DFT results

* Ca₃VN₃ [Cmcm], Cr_{V}, substituted fraction x = 1/4: PBEsol+DMFT largest lasting moment of a d shell in the paramagnet 1.015 μB, largest instantaneous moment of a d shell 1.826 μB
* Ba3Ti2MnO9 [P-3m1]: PBEsol+DMFT largest lasting moment of a d shell in the paramagnet 2.945 μB, largest instantaneous moment of a d shell 3.155 μB
* PdNi₄Cu₄(001) surface [I4/mmm], 5.3 Å slab: PBEsol+DMFT largest lasting moment of a d shell in the paramagnet 0.767 μB, largest instantaneous moment of a d shell 1.028 μB, mass enhancement of the quasiparticles 6.205
* ZrTiSn [I4/mmm]: PBEsol+DMFT largest lasting moment of a d shell in the paramagnet 0.420 μB, largest instantaneous moment of a d shell 1.698 μB, mass enhancement of the quasiparticles 1.352
* V₆CoRh [Pm-3]: PBEsol+DMFT largest lasting moment of a d shell in the paramagnet 0.176 μB, largest instantaneous moment of a d shell 1.880 μB, mass enhancement of the quasiparticles 1.308
* BaNi4O8 [R-3m], Br substituting for Ni (site 2 of 2), 1 in 8: PBEsol+DMFT largest lasting moment of a d shell in the paramagnet 1.799 μB, largest instantaneous moment of a d shell 1.857 μB
* NiCuSn₂ [P-3m1], Al_{Sn}, substituted fraction x = 1/18: PBEsol+DMFT largest lasting moment of a d shell in the paramagnet 0.036 μB, largest instantaneous moment of a d shell 0.947 μB
* tetragonal iron hemiboride [I4/mcm]: PBEsol+DMFT largest lasting moment of a d shell in the paramagnet 1.064 μB, largest instantaneous moment of a d shell 2.023 μB, mass enhancement of the quasiparticles 2.447
* TiNi₃Si₄ [Pmc2₁]: PBEsol+DMFT largest lasting moment of a d shell in the paramagnet 0.141 μB, largest instantaneous moment of a d shell 1.607 μB
* MnCo₂Sn [Fm-3m], Nb_{Sn}, substituted fraction x = 1/8: PBEsol+DMFT largest lasting moment of a d shell in the paramagnet 3.642 μB, largest instantaneous moment of a d shell 3.771 μB
* Fe4GaAl5 [P4/mmm]: PBEsol+DMFT largest lasting moment of a d shell in the paramagnet 0.649 μB, largest instantaneous moment of a d shell 1.755 μB
* Hf₂Ni₂Ga(100) surface [P4/mbm], 10.3 Å slab: PBEsol+DMFT largest lasting moment of a d shell in the paramagnet 0.051 μB, largest instantaneous moment of a d shell 1.046 μB, mass enhancement of the quasiparticles 1.077
* Ti₂Sn [P6₃/mmc]: PBEsol+DMFT largest lasting moment of a d shell in the paramagnet 0.229 μB, largest instantaneous moment of a d shell 1.695 μB
* NiAs-type PtSn [P6₃/mmc], Mn_{Pt}, Mn doping level: 6.25%: PBEsol+DMFT largest lasting moment of a d shell in the paramagnet 3.327 μB, largest instantaneous moment of a d shell 3.516 μB
* Fe₃Co₇ [P-6m2]: PBEsol+DMFT largest lasting moment of a d shell in the paramagnet 0.842 μB, largest instantaneous moment of a d shell 2.004 μB
* Pd4CuGaAs [P4/mmm], neutral Ga vacancy, 28-atom cell: PBEsol+DMFT largest lasting moment of a d shell in the paramagnet 0.020 μB, largest instantaneous moment of a d shell 0.736 μB
* MnNi₆Zn [P-6m2], Hᵢ (q = 0), 24 atoms/cell: PBEsol+DMFT largest lasting moment of a d shell in the paramagnet 3.469 μB, largest instantaneous moment of a d shell 3.644 μB
* V5RhPt4 [P4/mmm], (110) surface, 3.8 Å film: PBEsol+DMFT largest lasting moment of a d shell in the paramagnet 0.817 μB, largest instantaneous moment of a d shell 2.099 μB, mass enhancement of the quasiparticles 1.629
* Heusler MnCo₂Si [Fm-3m]: PBEsol+DMFT largest lasting moment of a d shell in the paramagnet 3.273 μB, largest instantaneous moment of a d shell 3.478 μB
* Ti3B4 [Immm], Br substituting for B (3-fold site), 25% Br: PBEsol+DMFT largest lasting moment of a d shell in the paramagnet 0.088 μB, largest instantaneous moment of a d shell 1.556 μB
* Ru₂O₅ [C2/m], V_{Ru} (q = 0), 28 atoms/cell: PBEsol+DMFT largest lasting moment of a d shell in the paramagnet 0.334 μB, largest instantaneous moment of a d shell 1.705 μB
* Hf₄ZrTi₃O₄ [Cm]: PBEsol+DMFT largest lasting moment of a d shell in the paramagnet 0.098 μB, largest instantaneous moment of a d shell 1.547 μB, mass enhancement of the quasiparticles 1.116
* CoPt3 [Pm-3m]: PBEsol+DMFT largest lasting moment of a d shell in the paramagnet 1.677 μB, largest instantaneous moment of a d shell 1.952 μB
* CrSi2 [Fddd]: PBEsol+DMFT largest lasting moment of a d shell in the paramagnet 0.059 μB, largest instantaneous moment of a d shell 1.829 μB, mass enhancement of the quasiparticles 1.145
* C15 TiCo2 [Fd-3m], Ge substituting for Co, 1 in 16: PBEsol+DMFT largest lasting moment of a d shell in the paramagnet 0.264 μB, largest instantaneous moment of a d shell 1.636 μB
* Nb₂CSe₂ [C2/m]: PBEsol+DMFT largest lasting moment of a d shell in the paramagnet 0.090 μB, largest instantaneous moment of a d shell 1.671 μB, mass enhancement of the quasiparticles 1.057
* Ti₃WAl₂ [P4/mmm]: PBEsol+DMFT largest lasting moment of a d shell in the paramagnet 0.271 μB, largest instantaneous moment of a d shell 1.675 μB
* cobalt digermanide (CoGe₂) [I4/mcm]: PBEsol+DMFT largest lasting moment of a d shell in the paramagnet 0.119 μB, largest instantaneous moment of a d shell 1.378 μB, mass enhancement of the quasiparticles 1.246
* CV₂ [P-3m1]: PBEsol+DMFT largest lasting moment of a d shell in the paramagnet 0.068 μB, largest instantaneous moment of a d shell 1.771 μB
* Ba₃ScFe₂O₉ [P-3m1], V_{Fe} (q = 0), 30 atoms/cell: PBEsol+DMFT largest lasting moment of a d shell in the paramagnet 2.928 μB, largest instantaneous moment of a d shell 3.183 μB
* BaRh2Ga5 [C2/m]: PBEsol+DMFT largest lasting moment of a d shell in the paramagnet 0.005 μB, largest instantaneous moment of a d shell 1.144 μB, mass enhancement of the quasiparticles 1.032
* NiTl₂OsO₆ [Fm-3m], Cr_{Ni}, substituted fraction x = 1/4: PBEsol+DMFT (remark: not the ground state) largest lasting moment of a d shell in the paramagnet 2.768 μB, largest instantaneous moment of a d shell 2.962 μB